First-principles data

A Cd substitutional on In (Cd_In) in InLa3Mg2 (C2/m, No. 12) (substituted fraction x = 1/4) was studied in PET-MAD-S 1.6 (machine-learned potential), where its substitution energy equals 0.48 eV. The neutral F vacancy (V_F) (next to 1 Mg and 1 Mn) in F2MgMn2O8P2 (P1, No. 1) (vs. pure elements, 30 atoms/cell) was studied in PBEsol, where its defect formation enthalpy ΔHf equals 4.18 eV. Within HSE06, the (110) Cu2MoNi surface (P4mm, No. 99) (7.3 Å thick) (remark: doubtful: it includes the strain energy of another functional's geometry) is found to have a surface energy γ of 2.08 J m⁻². A neutral N vacancy (next to 4 Ge) in HfGe5N8 (R-3m) (28-atom cell, from the pure elements) was studied in LDA (remark: doubtful: it includes the strain energy of another functional's geometry), where its defect formation enthalpy ΔHf equals 2.92 eV. Within SCAN, the (111) H6Mg2Ru surface (Fm-3m, No. 225) (11.4 Å thick) (remark: doubtful: it includes the strain energy of another functional's geometry) is found to have a surface energy γ of 0.55 J m⁻². A neutral Al self-interstitial (Al_i) in Al3As5Ga3P (P1, No. 1) (24-atom simulation cell) was studied in HSE06, where its computed maximum gap around the Fermi energy equals 0.720 eV and its computed HOMO-LUMO energy gap ΔEHL equals 0.000 eV. BaAg2Sb2 (P4/nmm) was studied in r2SCAN+SOC, where its DOS within ~0.2 eV of EF equals 0.328 states/eV per atom. Within PBEsol, the (110) ordered Ba0.5Sr0.25Ca0.25 surface (P4mm, No. 99) (13.5 Å thick) is found to have a vacuum work function of 2.55 eV. Within r²SCAN, the (11-20) BaIrO6Sb surface (P312, No. 149) (8.0 Å thick) is found to have an avg. NN distance rNN of 1.972 Å, a slab thickness d between the centres of the outermost atoms of 7.724 Å and a shortest interatomic distance of 1.744 Å. A Te substitutional on As (Te_As) (site 3 of 4) in ordered In0.25Ga0.75As (Pm, No. 6) (substituted fraction x = 1/16) was studied in PBEsol (remark: doubtful), where its substitution energy equals 0.69 eV. Within PBEsol, Sc2HfZn6 (P6/mmm) is found to have a DOS within ~0.4 eV of EF of 0.671 states/eV per atom. A (110) film of HfAu2Zn (about 9 Å thick, with Mn for the outermost Hf) was studied in PBEsol, where its vacuum work function equals 4.56 eV. Within mBEEF, a P substitutional on Bi (P_Bi) in BiGa2Sb (P-4m2, No. 115) (substituted fraction x = 1/8) (remark: doubtful: it includes the strain energy of another functional's geometry) is found to have a substitution energy of -0.48 eV. Within r2SCAN+D3(BJ)+SOC, SbScSeTe2 (C2/m, No. 12) is found to have a hole effective mass (harmonic mean over directions) of 0.403 m0. Within r2SCAN+D3(BJ)-ATM+SOC, a La substitutional on Y (La_Y) in Mg2Pd3Y (P4/mmm, No. 123) (substituted fraction x = 1/4) is found to have a substitution energy of 0.63 eV. Within r²SCAN, the (100) surface of MgH2OCl2 (Pnma) (8.8 Å film) is found to have a conduction band minimum below the vacuum level of 2.06 eV. Within PBEsol, the (100) BiTi2 surface (I4/mmm, No. 139) (6.1 Å thick) is found to have a DOS within ~0.2 eV of EF of 1.687 states/eV per atom. Within HISS, a La substitutional on vanadium (La_V) in rutile vanadium(IV) oxide (substituted fraction x = 1/8) is found to have a net spin magnetic moment per cell of 6 μ_B and a maximum local spin moment of 1.653 μ_B. Within HSE06, AgPtY (P21/m, No. 11) is found to have a computed band-gap energy of 0.00 eV. Within HSE06, the neutral Ir vacancy (V_Ir) (next to 7 Hf and 4 Ir) in Hf6Ir5Rh (P-1, No. 2) (24-atom simulation cell) is found to have a DOS within ~0.4 eV of EF of 0.360 states/eV per atom. Ba3OS4Si (R3m, No. 160) was studied in r2SCAN+D3(BJ), where its cell volume per atom equals 27.6 Å3/atom. Within PBEsol, KRb2Ag3O6 (P2/m) (remark: doubtful) is found to have a static dielectric constant κ of 9.3. CoF5Mg (C2/c, No. 15) was studied in HSE06 (remark: not the ground state), where its computed maximum gap around the Fermi energy equals 3.805 eV, its computed HOMO-LUMO energy gap ΔEHL equals 3.805 eV and its maximum local spin moment equals 3.324 μ_B. Within vdW-DF2, the (10-10) Mg3Pd2RuSn3 surface (P-62m, No. 189) (19.7 Å thick) (remark: doubtful: it includes the strain energy of another functional's geometry) is found to have a surface energy γ of 0.60 J m⁻². the (010) FeNi5 surface (Cmmm, No. 65) (15.6 Å thick) was studied in r²SCAN (remark: doubtful: it includes the strain energy of another functional's geometry), where its surface energy γ equals 2.50 J m⁻². CHf2N2Nb2 (Imm2, No. 44) was studied in PBEsol+DMFT, where its long-time d-shell moment in the paramagnet (maximum over sites) equals 0.108 μ_B and its highest instantaneous on-site magnetic moment of the d electrons equals 1.682 μ_B. Within r2SCAN+D4, the neutral Ga vacancy (V_Ga) (site 1 of 6) in Ga6InSb7 (P1, No. 1) (vs. pure elements, 28 atoms/cell) (remark: doubtful) is found to have a defect formation enthalpy ΔHf of 2.32 eV. Within PBEsol, the (010) surface of WCo5Pt6 (Cmmm) (11.3 Å film) is found to have a surface energy γ of 2.53 J m⁻². Within HSE06, neutral Al on the Te site (Al_Te) in Al2SnTe (I-42d, No. 122) (32-atom simulation cell) is found to have a computed maximum gap around the Fermi energy of 0.644 eV, a computed HOMO-LUMO energy gap ΔEHL of 0.000 eV, a net spin magnetic moment per cell of 1 μ_B and a maximum local spin moment of 0.056 μ_B. Within PBEsol, the (101) surface of MgRu2Al3 (P4/mmm) (11.7 Å film) is found to have a computed band-gap energy of 0.00 eV. Within r²SCAN, Ag4C4N4S3Te (Pm, No. 6) is found to have an average S nearest-neighbor distance of 1.646 Å and an average Te nearest-neighbor distance of 2.026 Å. Within HSE06, the (110) NbTi surface (P4/mmm, No. 123) (7.2 Å thick) is found to have a vacuum work function of 4.84 eV.